DFT results

a-Si$_{3}$N$_{4}$ [4.3 NH$_{2}$ + 4.3 NH per nm²] in comparison with a-SiO$_{2}$ [4.1 OH per nm²], initial uptake of MoCl5 after the inhibitor bis(dimethylamino)dimethylsilane (100 Pa; a layer with a one-molecule gap in each cell wherever it stays), under 10 Pa of precursor by transition-state theory on HSE06-D3(BJ)//r2SCAN+rVV10 (no better than guessing on published processes) (remark: r2SCAN+rVV10 missed its lab check on sticking probabilities; first steps on ideal surfaces, not a film's selectivity; one patch of a glass that a learned potential made; the slab has a lower form; this approach missed its lab check on selectivity) => log10 of the ratio of the uptake rate on Si$_{3}$N$_{4}$ to that on SiO$_{2}$ at 250 °C 5.3